r2SCAN + SOC predicts that anatase-type ZrO2 has a valence spin splitting of 0.00 meV, a valence spin splitting coefficient α of 0.00 eV Å, a conduction spin splitting of 0.00 meV and a conduction spin splitting coefficient α of 0.00 eV Å.